At the DFT-r2SCAN level, IrCo₂Zr₂ (Immm) (remark: metallic, and in good metals electrons carry most of the heat) shows a bulk over shear modulus of 3.95, a longitudinal sound speed of 4.84 km/s, a transverse sound speed of 2.10 km/s, a mean sound speed of 2.38 km/s, a Debye temperature of 282 K and a minimum lattice thermal conductivity of 0.80 W/(m K).
According to r2SCAN+rVV10, RhTe₆Cl₃ (R3̄c) has a gap slope with pressure of -85.4 meV/GPa, a theoretical gap slope with log volume of 2.09 eV, a theoretical least direct gap slope with log volume of 1.94 eV and a hydrostatic bulk modulus of 24.4 GPa.
According to r2SCAN+rVV10, InYBr₆ (C2) has an electron mass within layers of 0.88 m_e, an electron density of states mass of 0.91 m_e, an effective density of conduction states at 300 K of 2.2e+19 per cm³, a distance to the next conduction band of 1.73 eV, a hole mass of 2.1 m_e and a hole mass within layers of 3.5 m_e.
According to DFT-r2SCAN, Ga₂Zn₃Ca (C2/m) has an interband ε2 (3 eV) of 18 and an interband ε2 (5 eV) of 4.8.
At the r2SCAN shifted to the HSE06 gap level, PuNp₂Li₃Se₆ (C2/m) shows a refractive index at 589 nm (at 8° from c) of 2.59, a refractive index at 589 nm (along b) of 2.68 and a refractive index at 589 nm (nearly perpendicular to the bc plane) of 3.10.
At the DFT-r2SCAN level, InZn₄Ba₂Si₃ (P4̄m2) shows a theoretical band gap of 0.0 eV.
At the r2SCAN+U level, CoLa₂CaO₆ (P1̄) shows an electrons per atom (filled shells, La 5d) of 1.2, a band centre from the valence band top (filled shells, La 5d) of -2.21 eV, an electrons per atom (filled shells, La 4f) of 0.2, a band centre from the valence band top (filled shells, La 4f) of -1.42 eV, an electrons per atom (filled shells, Co 3d) of 6.9 and a band centre from the valence band top (filled shells, Co 3d) of -3.29 eV.
According to DFT-r2SCAN, AlIr₄La₂Ge₃ (P4̄m2) has a states at the Fermi level per eV per atom of its element (La 5d) of 0.84, a states at the Fermi level per eV per atom of its element (La 4f) of 0.11, a states at the Fermi level per eV per atom of its element (Ir 5d) of 0.51, a states at the Fermi level per eV per atom of its element (Al 3p) of 0.56, a states at the Fermi level per eV per atom of its element (Ge 4s) of 0.039 and a states at the Fermi level per eV per atom of its element (Ge 4p) of 0.45.
According to r2SCAN+rVV10, CuN₄H₁₂I₄ (C2/m) has a hole mass (along b) of 2.4 m_e, a hole mass (at 12° from the normal to the bc plane) of 2.4 m_e and a hole mass (at 12° from c) of 5.2 m_e.
At the r2SCAN+U level, Mn₄Sr₃RaO₁₂ (P6̄m2) shows a formation energy of -2.5 eV/atom.
At the r2SCAN+rVV10 level, K₃TeS₂ (P6̄2m) shows an electron mass (along c) of 0.058 m_e.
At the DFT-r2SCAN level, AlGa₄Sc₅ (P4/mmm) shows an electrons per atom (filled shells, Sc 3d) of 1.9, a band centre from the Fermi level (filled shells, Sc 3d) of -2.01 eV, an electrons per atom (filled shells, Ga 4s) of 1.2, a band centre from the Fermi level (filled shells, Ga 4s) of -6.84 eV, an electrons per atom (filled shells, Ga 4p) of 2.4 and a band centre from the Fermi level (filled shells, Ga 4p) of -2.79 eV.
According to DFT-r2SCAN, GdY3V4O16 (C222) has a magnetisation of 0.25 T.
According to DFT-r2SCAN, Ga₇V₆ (Cm) has a plasma frequency of 1.18 eV, a rms Fermi velocity of 1.27 ×10⁵ m/s, a resistivity times mean free path of 50.4 ×10⁻¹⁶ Ω m², a lowest plasma frequency of 0.94 eV, a highest plasma frequency of 1.53 eV and a resistivity times mean free path along best axis of 33.8 ×10⁻¹⁶ Ω m².
At the DFT-r2SCAN level, Tb₅Sm₃N₈ (R3̄m) shows an electron effective mass of 0.16 m_e.
According to DFT-r2SCAN, Rh₅Fe₄Mg (P4/mmm) has a volume of 14 Å³/atom.